InSr2 (Pnma, orthorhombic)
functional: r2SCAN meta-GGA
shear modulus μ: 12 GPa
modulus of elasticity: 30 GPa